{"compound": "MoO2 on Mo/N-terminated β-Mo2N(001)", "method": "rev-vdW-DF2", "shortest bond between an Mo atom of the adsorbate and an Mo atom of the surface [Å]": 2.63, "shortest O–Mo bond length between adsorbate and surface [Å]": 2.02, "length of the Mo–O bond in the adsorbed state [Å]": 1.87}
{"compound": "MoO(OH)I2 adsorbed on Mo(110)", "method": "rev-vdW-DF2", "shortest bond between an Mo atom of the adsorbate and an Mo atom of the surface [Å]": 2.37, "shortest I–Mo bond length between adsorbate and surface [Å]": 2.82, "shortest O–Mo bond length between adsorbate and surface [Å]": 2.06, "longest molybdenum-iodine bond length in the adsorbate [Å]": 3.21, "longest molybdenum-oxygen bond length in the adsorbate [Å]": 2.33, "length of the O–H bond in the adsorbed state [Å]": 0.98}